ordered Ga0.4Al0.6Sb (Imm2, orthorhombic), biaxial ε∥ = -1.5%, (100) plane by GGA-PBEsol -> calculated Eg 0.63 eV
HfFe2 (Fd-3m, cubic) by r²SCAN -> C44 110.1 GPa, maximum local spin moment 2.471 μB, Voigt-Reuss-Hill Poisson ratio ν_VRH 0.239, vL (polycrystal) 5.064 km/s, isotropic aggregate VS 2.965 km/s, θD from elastic constants 401.4 K
ScPb2BiO6 (Fm-3m, cubic) by GGA-PBEsol -> E_form -1.65 eV per atom
ordered Mg0.25Cd0.5Zn0.25Se (Pm, monoclinic) by MACE-MPA-0 (machine-learned potential) -> bulk elastic modulus 44 GPa